First-principles data

O-terminated TiN(111) with 1 ML O on the sites of the next N layer and H on 1/3 of the O atoms, reaction H2 → H* + H*, supercell area of 0.93 nm² / r2SCAN+rVV10 (remark: this method missed its lab check on barriers) / activation barrier (from the adsorbed state) 2.78 eV / transition-state energy (relative to the separated reactants) 2.70 eV
a rearranged form of bare monoclinic HfO2(001), after adsorbing 11.4 HF per nm², 1.05 nm² cell / r2SCAN+rVV10 (remark: a rebuilt layer, which a real surface needn't reach) / number of broken back bonds in the cell 4
Y_Hf–V_O complex at the 180° (110) domain wall in orthorhombic Pca2_1 Hf0.5Zr0.5O2, with the tetragonal pattern reversed and the polar layers in register, cations ordered in planes that alternate along c, charge +1, defect at (0, 0, 0) and (0.25, -0.25, -0.25) of the non-polar parent's cell, 3-fold O site, one defect per 74 Å² of wall, wall moving with oxygen crossing the cation plane / HSE06 on r2SCAN+rVV10 geometries (remark: not checked against measurements; the defect changes its form as the wall passes; a layer can be half reversed, so the wall's places are only nominal; the wall slides freely from some places; depends on the cell's width; uncorrected for its images' field, which can attract the wall) / highest overall climb for the wall to pass the defect (easier direction) 1.154 eV / highest overall climb for the wall to pass the defect (harder direction) 1.420 eV
Br-atom loss on electron ionization of gaseous LaBr2(NH2) (products: LaBr(NH2)⁺ + Br + 2 e⁻) / r2SCAN-D4//ωB97X-D3(BJ) (remark: not checked against measurements) / thermochemical threshold energy at 0 K 10.11 eV
SiCl4 adsorbed on β-Si3N4(0001) with 6.0 Si-H and 6.0 NH per nm², coverage 0.67 per nm², intact / RPA@PBEsol//r2SCAN+rVV10 (remark: not checked against measurements) / adsorption energy (negative if bound) -0.28 eV
amorphous oxide with a metal composition of In:Ga:Zn = 3:1:2, O atom (bonded to 1 In, 1 Ga and 1 Zn at 1.87 to 2.13 Å), defect-free, melt-quenched sample 5 / DFT (r2SCAN) (remark: such values missed their lab check; a learned potential made the glass) / quadrupole coupling C_Q of ¹⁷O 3.49 MHz / field-gradient asymmetry η 0.81
bare p(2×2) buckled-dimer (100) surface of silicon modified by adding 6.8 fluorine atoms per square nanometer, recoil ejection of F from the surface, momentum imparted along the outward normal to the topmost atom, F, held to the surface by 1 F-Si bond, 1.18 nm² surface cell at 0 K / r2SCAN molecular dynamics (remark: this method missed its lab check on differences between elements' cohesive energies) / threshold recoil energy 6.79 eV / ratio of the threshold recoil energy to the frozen-atom removal energy 1.19
an isolated pair of neutral Xe and Hf atoms, lowest electronic state found, relative to the separate atoms / scalar-relativistic ωB97M-V (remark: not checked against measurements; lacks spin-orbit coupling, which matters here) / interaction energy (1.2 Å apart) 139.6 eV / interaction energy (1.3 Å apart) 97.12 eV / interaction energy (1.4 Å apart) 67.74 eV / interaction energy (1.5 Å apart) 47.16 eV / interaction energy (1.6 Å apart) 33.13 eV / interaction energy (1.8 Å apart) 16.60 eV
bare (110)-oriented molybdenum surface, S atom (in C2H5S; bonded to C, and to 3 Mo of the surface) of the adsorbed product of the step EtSH → SEt* + H* (EtSH dissociates at a bond to H), adsorbed at an areal density of 0.89/nm² / r2SCAN ΔSCF on r2SCAN+rVV10 geometries (remark: its lab check passed, but had no case like this; the product may have lower forms) / core-level S 2p3/2 binding energy (from the Fermi level, calibrated to one measured line) 162.75 eV
α-cristobalite SiO2(101) with 4.9 ≡Si-OH per nm² (one OH per surface Si bearing it), etch step (*NH)(*O)2SiF + HF(g) + HF(g) → (*O)2SiF2···*NH2 + HF(g) (HF adding across the Si-N back bond, with a second HF as the proton's relay; NH in place of one of the site's O neighbours), cell area 1.63 nm² / transition-state theory on ωB97M-V//r2SCAN+rVV10 (remark: r2SCAN+rVV10 missed its lab check on barriers; the products lie above the transition state) / log10 of the rate constant of crossing the barrier in s⁻¹ (from the adsorbed state, 25 °C) 2.2 / log10 of the rate constant of crossing the barrier in s⁻¹ (from the adsorbed state, 250 °C) 6.3 / log10 of the rate constant of crossing the barrier in s⁻¹ (from the adsorbed state, 600 °C) 8.4
zinc-blende gallium(III) phosphide, H_P, q = 0, H displaced into an interstitial–vacancy-like geometry, n_def = 1 × 10²⁰ cm⁻³ / HSE06 (partly with r2SCAN force constants) + T-matrix and Boltzmann transport (remark: the same calculation in r2SCAN missed its lab check) / reduction of the lattice thermal conductivity at 300 K 71 % / added thermal resistivity at 300 K 22 m K/kW
amorphous InGaO_x (In/Ga = 2/1), O atom (bonded to 4 In; 2.70 Å from the defect) at interstitial H (charge -1; as a hydroxyl; nearest metals In at 2.5 Å, Ga at 2.5 Å, In at 2.6 Å, In at 2.6 Å and In at 2.9 Å) / DFT (r2SCAN) (remark: such values missed their lab check; a learned potential made the glass; it may ionize in a larger cell; metals trap two of the electrons, and in HSE06 such forms are almost never as stable as charge +1; includes a lasting rearrangement of the glass) / quadrupole coupling C_Q of ¹⁷O -2.32 MHz / field-gradient asymmetry η 0.09
gaseous Fe(CO)4(SMe2), name: tetracarbonyl(dimethyl sulfide)iron / PBE0-D3(BJ)//ωB97X-D3(BJ) (remark: not checked against measurements; the double hybrid and the other functionals disagree) / vertical ionization energy 7.48 eV / adiabatic ionization energy 6.73 eV / adiabatic electron affinity (the anion is in loosely held pieces) 1.28 eV
B4 Al0.75Sc0.25N with 2.08% P occupancy of the anion site, relaxed lattice parameters and positions (zero stress), one Al36Sc12PN47 SQS, no configurational averaging / DFT (r2SCAN) (remark: not checked against measurements) / lattice constant a 3.243 Å / lattice constant c 5.017 Å
O3≡Si• dangling bond near the SiO2/Si0.75Ge0.25(110) interface, with the Si0.75Ge0.25 pseudomorphically strained to Si, 4.3 Å into the amorphous SiO2 from interface 2, total charge 0, reaction: Si• + H2 → Si-H + H / RPBE (remark: one path at one site in one model; the products have a lower arrangement; the same calculation in HSE06 missed its lab check) / energy of the final state relative to the neutral dangling bond alone and H2 in the gas 0.93 eV
Ta on W's site beside a vacancy of S in free-standing monolayer 2H-WS2 / dielectric-dependent range-separated hybrid r2SCAN (remark: such values missed their lab check) / transition level above valence band (0/-1) 0.97 eV / transition level below conduction band (0/-1) 1.96 eV / transition level relative to the vacuum level (0/-1) -5.46 eV
diamond-cubic germanium, Ru_Ge, overall spin moment 0 μB when the defect charge is 0, 1 μB when it is -1 / HISS + one-dimensional multiphonon theory with HSE06 coupling (remark: the carrier changes its orbital on the way; from an extrapolated curve; such values missed their lab check badly, and real capture can be far faster) / direct multiphonon capture cross-section at 300 K (electron capture at charge 0) 8.6e-15 cm²
the reaction MoO(OH)* → MoO2* + H* on Si-terminated tetragonal MoSi2(112) / optB88-vdW//rev-vdW-DF2 (remark: this method puts whole depositions too far uphill) / reaction energy (each species adsorbed separately) -0.71 eV
Si–C bond cleavage by H3PO4 in the low-k organosilicate cluster model SiF3-CH3 in aqueous solution, 3 additional explicit H₂O, etchant at 1 mol L⁻¹, associative reaction path / ωB97M-V/C-PCM//B3LYP-D4 (remark: this method missed its lab check) / Gibbs energy barrier at 25 °C (largest rise from the reactants or any minimum reached first) 162.8 kJ/mol / log10 of the Eyring rate per bond in s⁻¹ (25 °C, 1 mol/L of etchant) -15.7
a single Pt adatom on Pt(111) under 3% of biaxial compression / transition-state theory on PBEsol with r2SCAN+rVV10's prefactor (remark: not checked against measurements) / rate per path of hopping in the easiest direction (25 °C) 6.5e+07 s⁻¹ / rate per path of hopping in the easiest direction (100 °C) 5.2e+08 s⁻¹ / rate per path of hopping in the easiest direction (250 °C) 5.5e+09 s⁻¹ / rate per path of hopping in the easiest direction (400 °C) 2.1e+10 s⁻¹
gaseous Ag(N2)⁻, singlet, anion of: (dinitrogen)silver / ωB97X-D3(BJ) / Ag-N distance (center to ligand) 4.544 Å
the reaction CCHC* → CHC* + C* on Rh(111) precovered with 13.9 O per nm², 1.01 nm² cell / harmonic transition-state theory on optB88-vdW//rev-vdW-DF2 (remark: the same calculation in rev-vdW-DF2 missed its lab check on clean surfaces' barriers; an adsorbed atom has sunk below the surface; the saddle has no imaginary mode on a rigid slab; the surface itself rearranges; the layer rearranges into a higher form than its reference, and a lower one may exist; the barrier may be too low, as DFT didn't follow the whole path) / log10 of the backward rate constant in s⁻¹ (300 °C, per site at unit coverages) -3.9
AlB2-type BaGa2, structure optimized with r2SCAN / LAK / ballistic conductance per area (across the (0001) plane) 0.141 ×10¹⁵ S/m² / ballistic conductance per area (across the (10-10) plane) 0.328 ×10¹⁵ S/m² / ballistic conductance per area (across the (11-20) plane) 0.324 ×10¹⁵ S/m² / ballistic conductance per area (across the (10-11) plane) 0.286 ×10¹⁵ S/m²
Ru (0001), bare, reaction HfCl4 → HfCl3* + Cl* at a full inhibitor layer of iodoethane (bound by EtI → C2H4* + I* + ½ H2; 2.5 per nm²), less one molecule per cell,, supercell area of 1.57 nm² / rev-vdW-DF2//r2SCAN+rVV10 (remark: not checked against measurements) / reaction energy (from the separated reactants to the adsorbed products) -2.23 eV
gas-phase reaction ZrCl3(Me-amd) → ZrCl3 + Me-amd, Me-amd: N,N'-dimethylacetamidinato / PBE0-D3(BJ) / shortest Zr-N distance to the leaving ligand in the reactant 2.172 Å / longest Zr-N distance to the leaving ligand in the reactant 2.193 Å / total Wiberg-Mayer bond order to the leaving ligand 1.15 / Bader charge on the leaving ligand in the reactant -0.52 e / electronic dissociation energy to unrelaxed fragments 528 kJ/mol
the reaction cyclo[CH2CH2CH2CH2CH2CH2]* → cyclo[CH2CH2CH2CH2CH2CH]* + H* on Al-terminated γ-TiAl(110) / optB88-vdW//rev-vdW-DF2 (remark: not checked against measurements) / reaction energy (each species adsorbed separately) 0.23 eV
tungsten mononitride in #221, interstitial aluminum (Al_i) diffusion / HSE06 on r2SCAN geometries (remark: not checked against measurements; a structure wasn't relaxed in its final electronic state; a hybrid on so coarse a k-mesh is unreliable in a metal) / migration barrier (in all three dimensions) 7.60 eV
rhodium monosilicide in #62, V_Rh–V_Si complex / RPBE (remark: the same calculation in r2SCAN missed its lab check on diffusion in compounds; a lower path may exist) / activation energy of diffusion, formation plus migration (along c, stoichiometric crystal at 300 °C) 5.03 eV
O vacancy in amorphous HfO2 stack with TiN(001) electrodes and 5.2 extra O per nm², N = 8.6×10¹³ cm⁻², a-HfO2 site coordinated to 4 Hf, 9.7 Å from the electrode's outermost plane at interface 1 / LAK (remark: one site in one model; only metastable here; includes a wider rearrangement of the stack; a lone defect's would differ; not checked against measurements) / formation energy at the electrode's Fermi level (against O2 molecules) 3.47 eV / scavenging energy to move this site's O into the electrode (negative if favourable) (on an inner site of the electrode's N, which is pushed towards the interface or into it) 4.10 eV / energy to move this site's O to the nearer interface (negative if favourable) 1.67 eV
TiI4 adsorbed on bare CoSi2(111), ending in a Si-Co-Si trilayer, coverage 0.91 per nm², intact / rev-vdW-DF2 (remark: partly dissociated, with a bond stretched by over 18%; at best metastable, as a reacted form is lower in r2SCAN+rVV10) / shortest bond from adsorbate Ti to surface Co 2.40 Å
Ga-doped, O-deficient tetragonal Hf0.5Zr0.5O2 (P42/nmc) with Ga on 6.25% of cation sites and compensating vacancies on 1.56% of O sites, film constrained in plane to the (001) net of the polar phase, biaxially strained by -2%, own lowest-energy orientation, alloy modeled by one Hf15Zr15Ga2O63 SQS / HSE06 on r2SCAN+rVV10 geometries (remark: the same calculation in r2SCAN+rVV10 missed its lab check; the tetragonal cell is distorted, and is tetragonal only on average) / energy relative to the polar Pca21 film 1.0 meV per formula unit
gas-phase reaction Sr(OH)2 → Sr(OH) + OH / ωB97M(2)//PBE0-D3(BJ) (remark: not checked against measurements) / bond dissociation enthalpy at 298 K 428.7 kJ/mol